amorphous HfO<sub>2</sub> with 6.7 OH/nm², tetrakis(dimethylamido)hafnium adsorbed on a full inhibitor layer of benzoic acid (bound by PhCOOH + OH* → C7H5O2* + H2O; 5.0 per nm²), in-plane cell area 1.19 nm²
functional: HSE06-D3(BJ)//r2SCAN+rVV10
remark: not checked against measurements; one patch of a glass that a learned potential made
E<sub>ads</sub> of the molecule (negative = bound): -0.79 eV

pristine (100) surface of TiN, tricarbonyl(1,3-cyclohexadiene)ruthenium adsorbed on a full inhibitor layer of trimethoxy(propyl)silane (bound by Si(nPr)(OMe)3 → SiC5H13O2* + CH3O*; 1.7 per nm²), less one molecule per cell,, in-plane cell area 1.78 nm²
functional: r2SCAN+rVV10
remark: not checked against measurements
E<sub>ads</sub> of the molecule (negative = bound): -1.07 eV

bare Cu(111), (1-ethyl-1,4-cyclohexadiene)(ethylbenzene)ruthenium adsorbed on a full inhibitor layer of acetylacetone (enol) (bound by Hacac → C5H7O2* + ½ H2; 2.7 per nm²), less one molecule per cell,, 1.48 nm² cell
functional: r2SCAN+rVV10
remark: not checked against measurements; the inhibitors move aside, over an unknown barrier
E<sub>ads</sub> of the molecule (negative = bound): -1.20 eV

bare W(110) surface, MoCl5 adsorbed on a full inhibitor layer of (3-aminopropyl)triethoxysilane (bound by APTES → SiC7H18NO2* + C2H5O*; 1.3 per nm²), less one molecule per cell,, in-plane cell area 1.48 nm²
functional: rev-vdW-DF2//r2SCAN+rVV10
remark: not checked against measurements; its electronic state is in doubt
E<sub>ads</sub> of the molecule (negative = bound): -6.55 eV

bare Ru(0001) surface, tricarbonyl(trimethylenemethane)ruthenium adsorbed on a full inhibitor layer of imidazole (bound by imidazole → C3H3N2* + ½ H2; 4.4 per nm²), in-plane cell area 1.57 nm²
functional: r2SCAN+rVV10
remark: not checked against measurements
E<sub>ads</sub> of the molecule (negative = bound): -0.64 eV